First-principles data

formula; space group; system; functional; remark; result
Ba3HfTi2O9; P-3m1; electron carriers; r2SCAN + spin-orbit coupling; -; "Seebeck coefficient (1e+18 cm⁻³ doping, 900 K) -768 μV/K; Seebeck coefficient (1e+19 cm⁻³ doping, 900 K) -570 μV/K; Seebeck coefficient (1e+20 cm⁻³ doping, 900 K) -373 μV/K; Seebeck coefficient (1e+21 cm⁻³ doping, 900 K) -181 μV/K"
Zn4InAs3; R-3m; holes; r2SCAN + spin-orbit coupling; The undoped crystal's own electrons and holes change the coefficient by 10 μV/K or more up to 10²¹ per cm³ at 300 K, up to 10²¹ at 600 K and up to 10²¹ at 900 K, and the second set's often at heavier doping and lower temperature too. Those values, of which some even have their sign reversed, hang on the overlap, and on giving electrons and holes the same relaxation time. r2SCAN can close a real gap. HSE06 gives these bands no gap; "Seebeck coefficient (1e+18 cm⁻³ doping, 900 K) -17 μV/K; Seebeck coefficient (1e+19 cm⁻³ doping, 900 K) -17 μV/K; Seebeck coefficient (1e+20 cm⁻³ doping, 900 K) -15 μV/K; Seebeck coefficient (1e+21 cm⁻³ doping, 900 K) 3 μV/K"
BaSr3Si2; Pmc2_1; electron carriers; r2SCAN + spin-orbit coupling; The undoped crystal's own electrons and holes change the coefficient by 10 μV/K or more up to 10¹⁸ per cm³ at 600 K and up to 10¹⁹ at 900 K, and the second set's often at heavier doping and lower temperature too. Those values hang on the gap, and on giving electrons and holes the same relaxation time. r2SCAN usually makes a gap too narrow. HSE06 gives these bands a gap of 0.56 eV; "Seebeck coefficient (1e+18 cm⁻³ doping, 900 K) -148 μV/K; Seebeck coefficient (1e+19 cm⁻³ doping, 900 K) -219 μV/K; Seebeck coefficient (1e+20 cm⁻³ doping, 900 K) -146 μV/K; Seebeck coefficient (1e+21 cm⁻³ doping, 900 K) -84 μV/K"
hafnium trisulphide; P2_1/m; holes; r2SCAN + spin-orbit coupling; -; "Seebeck coefficient (1e+18 cm⁻³ doping, 900 K) 758 μV/K; Seebeck coefficient (1e+19 cm⁻³ doping, 900 K) 565 μV/K; Seebeck coefficient (1e+20 cm⁻³ doping, 900 K) 368 μV/K; Seebeck coefficient (1e+21 cm⁻³ doping, 900 K) 185 μV/K"
Sr2Mg2As3; C2/m; electron carriers; r2SCAN + spin-orbit coupling; The undoped crystal's own electrons and holes change the coefficient by 10 μV/K or more up to 10¹⁸ per cm³ at 600 K and up to 10¹⁹ at 900 K, and the second set's often at heavier doping and lower temperature too. Those values hang on the gap, and on giving electrons and holes the same relaxation time. r2SCAN usually makes a gap too narrow. HSE06 gives these bands a gap of 1.00 eV; "Seebeck coefficient (1e+18 cm⁻³ doping, 900 K) -46 μV/K; Seebeck coefficient (1e+19 cm⁻³ doping, 900 K) -370 μV/K; Seebeck coefficient (1e+20 cm⁻³ doping, 900 K) -226 μV/K; Seebeck coefficient (1e+21 cm⁻³ doping, 900 K) -50 μV/K"
SrLa2S2F4; I4/mmm; holes; HSE06 + spin-orbit coupling; -; "Seebeck coefficient (1e+18 cm⁻³ doping, 900 K) 701 μV/K; Seebeck coefficient (1e+19 cm⁻³ doping, 900 K) 503 μV/K; Seebeck coefficient (1e+20 cm⁻³ doping, 900 K) 310 μV/K; Seebeck coefficient (1e+21 cm⁻³ doping, 900 K) 153 μV/K"
rutile GeO2; P42/mnm; electrons; r2SCAN + spin-orbit coupling; -; "Seebeck coefficient (1e+18 cm⁻³ doping, 900 K) -468 μV/K; Seebeck coefficient (1e+19 cm⁻³ doping, 900 K) -274 μV/K; Seebeck coefficient (1e+20 cm⁻³ doping, 900 K) -108 μV/K"
C16H16I2O14Zn2; C2; holes; r2SCAN + spin-orbit coupling; The holes are so heavy that they may hop rather than move in bands, which the calculation assumes; "Seebeck coefficient (1e+18 cm⁻³ doping, 900 K) 721 μV/K; Seebeck coefficient (1e+19 cm⁻³ doping, 900 K) 523 μV/K; Seebeck coefficient (1e+20 cm⁻³ doping, 900 K) 323 μV/K; Seebeck coefficient (1e+21 cm⁻³ doping, 900 K) 116 μV/K"
In(TeO3)F; P21/c; holes; r2SCAN + spin-orbit coupling; -; "Seebeck coefficient (1e+18 cm⁻³ doping, 900 K) 822 μV/K; Seebeck coefficient (1e+19 cm⁻³ doping, 900 K) 624 μV/K; Seebeck coefficient (1e+20 cm⁻³ doping, 900 K) 426 μV/K; Seebeck coefficient (1e+21 cm⁻³ doping, 900 K) 232 μV/K"
ErBi2O4I; P4/mmm; holes; HSE06 hybrid DFT; -; "Seebeck coefficient (1e+18 cm⁻³ doping, 900 K) 717 μV/K; Seebeck coefficient (1e+19 cm⁻³ doping, 900 K) 519 μV/K; Seebeck coefficient (1e+20 cm⁻³ doping, 900 K) 322 μV/K; Seebeck coefficient (1e+21 cm⁻³ doping, 900 K) 143 μV/K"
BiZn2VO6; P-1; electrons; HSE06 + spin-orbit coupling; -; "Seebeck coefficient (1e+18 cm⁻³ doping, 900 K) -811 μV/K; Seebeck coefficient (1e+19 cm⁻³ doping, 900 K) -612 μV/K; Seebeck coefficient (1e+20 cm⁻³ doping, 900 K) -414 μV/K; Seebeck coefficient (1e+21 cm⁻³ doping, 900 K) -214 μV/K"
CaVSbO6; P-31c; holes; HSE06 + spin-orbit coupling; -; "Seebeck coefficient (1e+18 cm⁻³ doping, 900 K) 880 μV/K; Seebeck coefficient (1e+19 cm⁻³ doping, 900 K) 681 μV/K; Seebeck coefficient (1e+20 cm⁻³ doping, 900 K) 483 μV/K; Seebeck coefficient (1e+21 cm⁻³ doping, 900 K) 285 μV/K"
CuBeGaSe3; Cm; electron carriers; HSE06 + spin-orbit coupling; -; "Seebeck coefficient (1e+18 cm⁻³ doping, 900 K) -529 μV/K; Seebeck coefficient (1e+19 cm⁻³ doping, 900 K) -339 μV/K; Seebeck coefficient (1e+20 cm⁻³ doping, 900 K) -184 μV/K"
LaInWO6; P-31c; holes; HSE06 + spin-orbit coupling; The holes are so heavy that they may hop rather than move in bands, which the calculation assumes; "Seebeck coefficient (1e+18 cm⁻³ doping, 900 K) 887 μV/K; Seebeck coefficient (1e+19 cm⁻³ doping, 900 K) 689 μV/K; Seebeck coefficient (1e+20 cm⁻³ doping, 900 K) 491 μV/K; Seebeck coefficient (1e+21 cm⁻³ doping, 900 K) 294 μV/K"
Tl3VO4; Imm2; electrons; r2SCAN + spin-orbit coupling; -; "Seebeck coefficient (1e+18 cm⁻³ doping, 900 K) -784 μV/K; Seebeck coefficient (1e+19 cm⁻³ doping, 900 K) -586 μV/K; Seebeck coefficient (1e+20 cm⁻³ doping, 900 K) -388 μV/K; Seebeck coefficient (1e+21 cm⁻³ doping, 900 K) -189 μV/K"
SrPd; Cmcm; holes; r2SCAN + spin-orbit coupling; The undoped crystal's own electrons and holes change the coefficient by 10 μV/K or more up to 10²¹ per cm³ at 300 K, up to 10²¹ at 600 K and up to 10²¹ at 900 K, and the second set's often at heavier doping and lower temperature too. Those values, of which some even have their sign reversed, hang on the overlap, and on giving electrons and holes the same relaxation time; "Seebeck coefficient (1e+18 cm⁻³ doping, 900 K) -19 μV/K; Seebeck coefficient (1e+19 cm⁻³ doping, 900 K) -18 μV/K; Seebeck coefficient (1e+20 cm⁻³ doping, 900 K) -13 μV/K; Seebeck coefficient (1e+21 cm⁻³ doping, 900 K) 30 μV/K"
Li4NCl; R-3m; holes; r2SCAN + spin-orbit coupling; -; "Seebeck coefficient (1e+18 cm⁻³ doping, 900 K) 762 μV/K; Seebeck coefficient (1e+19 cm⁻³ doping, 900 K) 564 μV/K; Seebeck coefficient (1e+20 cm⁻³ doping, 900 K) 366 μV/K; Seebeck coefficient (1e+21 cm⁻³ doping, 900 K) 169 μV/K"
Ag2Sc2HfS6; P-31m; electron carriers; HSE06 + spin-orbit coupling; -; "Seebeck coefficient (1e+18 cm⁻³ doping, 900 K) -707 μV/K; Seebeck coefficient (1e+19 cm⁻³ doping, 900 K) -509 μV/K; Seebeck coefficient (1e+20 cm⁻³ doping, 900 K) -313 μV/K; Seebeck coefficient (1e+21 cm⁻³ doping, 900 K) -134 μV/K"
AgCu2TaSe4; P-42m; holes; HSE06 + spin-orbit coupling; -; "Seebeck coefficient (1e+18 cm⁻³ doping, 900 K) 694 μV/K; Seebeck coefficient (1e+19 cm⁻³ doping, 900 K) 496 μV/K; Seebeck coefficient (1e+20 cm⁻³ doping, 900 K) 303 μV/K; Seebeck coefficient (1e+21 cm⁻³ doping, 900 K) 132 μV/K"
stannite copper cadmium tin sulphide; I-42m; electron carriers; r2SCAN + spin-orbit coupling; The undoped crystal's own electrons and holes change the coefficient by 10 μV/K or more up to 10¹⁸ per cm³ at 600 K and up to 10¹⁹ at 900 K, and the second set's often at heavier doping and lower temperature too. Those values hang on the gap, and on giving electrons and holes the same relaxation time. r2SCAN usually makes a gap too narrow. HSE06 gives these bands a gap of 1.07 eV; "Seebeck coefficient (1e+18 cm⁻³ doping, 900 K) -113 μV/K; Seebeck coefficient (1e+19 cm⁻³ doping, 900 K) -142 μV/K; Seebeck coefficient (1e+20 cm⁻³ doping, 900 K) -89 μV/K"
AgAsSe3F6; C2/m; electron carriers; HSE06 + spin-orbit coupling; -; "Seebeck coefficient (1e+18 cm⁻³ doping, 900 K) -722 μV/K; Seebeck coefficient (1e+19 cm⁻³ doping, 900 K) -524 μV/K; Seebeck coefficient (1e+20 cm⁻³ doping, 900 K) -327 μV/K; Seebeck coefficient (1e+21 cm⁻³ doping, 900 K) -142 μV/K"
Cu2ZnSnTe3Se; Cm; holes; r2SCAN + spin-orbit coupling; The undoped crystal's own electrons and holes change the coefficient by 10 μV/K or more up to 10²⁰ per cm³ at 300 K, up to 10²⁰ at 600 K and up to 10²⁰ at 900 K, and the second set's often at heavier doping and lower temperature too. Those values, of which some even have their sign reversed, hang on the overlap, and on giving electrons and holes the same relaxation time. r2SCAN can close a real gap. HSE06 gives these bands a gap of 0.27 eV; "Seebeck coefficient (1e+18 cm⁻³ doping, 900 K) -11 μV/K; Seebeck coefficient (1e+19 cm⁻³ doping, 900 K) -3 μV/K; Seebeck coefficient (1e+20 cm⁻³ doping, 900 K) 64 μV/K; Seebeck coefficient (1e+21 cm⁻³ doping, 900 K) 111 μV/K"
ZnBeSe2; P-4m2; holes; r2SCAN + spin-orbit coupling; -; "Seebeck coefficient (1e+18 cm⁻³ doping, 900 K) 658 μV/K; Seebeck coefficient (1e+19 cm⁻³ doping, 900 K) 461 μV/K; Seebeck coefficient (1e+20 cm⁻³ doping, 900 K) 275 μV/K; Seebeck coefficient (1e+21 cm⁻³ doping, 900 K) 129 μV/K"
BiSbTe; Pnma; electrons; r2SCAN + spin-orbit coupling; The undoped crystal's own electrons and holes change the coefficient by 10 μV/K or more up to 10²⁰ per cm³ at 300 K, up to 10²⁰ at 600 K and up to 10²⁰ at 900 K, and the second set's often at heavier doping and lower temperature too. Those values hang on the overlap, and on giving electrons and holes the same relaxation time. r2SCAN can close a real gap. HSE06 gives these bands no gap; "Seebeck coefficient (1e+18 cm⁻³ doping, 900 K) -41 μV/K; Seebeck coefficient (1e+19 cm⁻³ doping, 900 K) -43 μV/K; Seebeck coefficient (1e+20 cm⁻³ doping, 900 K) -65 μV/K; Seebeck coefficient (1e+21 cm⁻³ doping, 900 K) -92 μV/K"
half-Heusler HoPtBi; -; electron carriers; r2SCAN + spin-orbit coupling; The undoped crystal's own electrons and holes change the coefficient by 10 μV/K or more up to 10¹⁹ per cm³ at 300 K, up to 10²⁰ at 600 K and up to 10²⁰ at 900 K, and the second set's often at heavier doping and lower temperature too. Those values hang on the overlap, and on giving electrons and holes the same relaxation time. In the DFT code and without spin-orbit coupling, HSE06 gives these bands no gap; "Seebeck coefficient (1e+18 cm⁻³ doping, 900 K) -59 μV/K; Seebeck coefficient (1e+19 cm⁻³ doping, 900 K) -66 μV/K; Seebeck coefficient (1e+20 cm⁻³ doping, 900 K) -113 μV/K; Seebeck coefficient (1e+21 cm⁻³ doping, 900 K) -99 μV/K"
RbAlAs2O7; P-1; electron carriers; r2SCAN + spin-orbit coupling; -; "Seebeck coefficient (1e+18 cm⁻³ doping, 900 K) -548 μV/K; Seebeck coefficient (1e+19 cm⁻³ doping, 900 K) -351 μV/K; Seebeck coefficient (1e+20 cm⁻³ doping, 900 K) -168 μV/K"
Cs3(B12H12)Br; R-3m; holes; r2SCAN + spin-orbit coupling; -; "Seebeck coefficient (1e+18 cm⁻³ doping, 900 K) 783 μV/K; Seebeck coefficient (1e+19 cm⁻³ doping, 900 K) 585 μV/K; Seebeck coefficient (1e+20 cm⁻³ doping, 900 K) 386 μV/K; Seebeck coefficient (1e+21 cm⁻³ doping, 900 K) 183 μV/K"
BiTa2O6F; Imma; holes; r2SCAN + spin-orbit coupling; -; "Seebeck coefficient (1e+18 cm⁻³ doping, 900 K) 857 μV/K; Seebeck coefficient (1e+19 cm⁻³ doping, 900 K) 659 μV/K; Seebeck coefficient (1e+20 cm⁻³ doping, 900 K) 461 μV/K; Seebeck coefficient (1e+21 cm⁻³ doping, 900 K) 262 μV/K"
LiBr·H2O; Cmcm; electron carriers; r2SCAN + spin-orbit coupling; -; "Seebeck coefficient (1e+18 cm⁻³ doping, 900 K) -519 μV/K; Seebeck coefficient (1e+19 cm⁻³ doping, 900 K) -323 μV/K; Seebeck coefficient (1e+20 cm⁻³ doping, 900 K) -144 μV/K"
Ba3SrMo4O16; P1; holes; HSE06 + spin-orbit coupling; The holes are so heavy that they may hop rather than move in bands, which the calculation assumes; "Seebeck coefficient (1e+18 cm⁻³ doping, 900 K) 846 μV/K; Seebeck coefficient (1e+19 cm⁻³ doping, 900 K) 648 μV/K; Seebeck coefficient (1e+20 cm⁻³ doping, 900 K) 449 μV/K; Seebeck coefficient (1e+21 cm⁻³ doping, 900 K) 251 μV/K"
Sc3GaO6; Cmc2_1; electron carriers; r2SCAN + spin-orbit coupling; -; "Seebeck coefficient (1e+18 cm⁻³ doping, 900 K) -863 μV/K; Seebeck coefficient (1e+19 cm⁻³ doping, 900 K) -664 μV/K; Seebeck coefficient (1e+20 cm⁻³ doping, 900 K) -466 μV/K; Seebeck coefficient (1e+21 cm⁻³ doping, 900 K) -267 μV/K"
HgZnSe2; I-42d; electron carriers; r2SCAN + spin-orbit coupling; The undoped crystal's own electrons and holes change the coefficient by 10 μV/K or more up to 10¹⁸ per cm³ at 900 K, and the second set's often at heavier doping and lower temperature too. Those values hang on the gap, and on giving electrons and holes the same relaxation time. r2SCAN usually makes a gap too narrow. HSE06 gives these bands a gap of 0.92 eV; "Seebeck coefficient (1e+18 cm⁻³ doping, 900 K) -197 μV/K; Seebeck coefficient (1e+19 cm⁻³ doping, 900 K) -131 μV/K"